Computed values

With DFT-HSE06, we obtain for Cu₃SbTe₄ (Pmm2) (Amm2 ordering) (remark: doubtful: it includes the strain energy of another functional's geometry) an energy relative to the I4̄2m ordering of 76.89 meV per atom.